Simulation summary

Fe3WNbHf [R3m] by r²SCAN → bulk modulus K 180 GPa
TcCuLa2O6 [P2_1/c] by r2SCAN+U → net spin moment 0.20 Bohr magnetons per atom